Q: What does r2SCAN give for an excess oxygen atom in a-Zr41Si11N48 (mean over cells) (remark: not checked against measurements; a most stable site has a host atom moved to another place, and a lower one may have been missed; the glass itself settled at a site, which makes this unsure; leaves out a cell with no converged saddle; a learned potential made the glass)?
A: The quantum zero-point correction to the diffusion activation energy is -0.02 eV.